Calculated properties

* a-Fe76Ta8B16 (at.%): r²SCAN (remark: a learned potential made the glass) density 8.61 g/cc
* melt-quenched amorphous (TiO2)0.588(Al2O3)0.176(HfO2)0.235: r²SCAN+rVV10 (remark: a learned potential made the glass) density 5.06 g/cc